{"formula": "Ti2CaBaO6", "sg": "#123", "case": "+4.5% (110) biaxial strain, out-of-plane dimension fixed", "xc": "GLLB-SC", "CBM effective mass [m₀]": 0.84}
{"formula": "Li3NaH8N4", "sg": "#5", "case": "pressure: 4.5 GPa", "xc": "GGA-PBEsol", "CBM effective mass [m₀]": 0.52}
{"formula": "Ti3ZrO8", "sg": "#21", "case": "+2.4% (010) biaxial strain, out-of-plane dimension fixed", "xc": "r²SCAN", "CBM effective mass [m₀]": 0.75}
{"formula": "GaScYN3", "sg": "#44", "case": "at the lattice parameters of YScAlN3", "xc": "GGA-PBEsol", "CBM effective mass [m₀]": 0.33}
{"formula": "Mg2GeHfO6", "sg": "#9", "xc": "r²SCAN", "CBM effective mass [m₀]": 0.43}
{"formula": "Sn3SSe5", "sg": "P3m1", "xc": "rev-vdW-DF2", "CBM effective mass [m₀]": 0.27}
{"formula": "GaAlO3", "sg": "R3m", "case": "+2% biaxial strain in the (0001) plane", "xc": "TPSS", "CBM effective mass [m₀]": 0.29}
{"formula": "Bi5Sb3S12", "sg": "#6", "xc": "GGA-PBE", "CBM effective mass [m₀]": 0.39}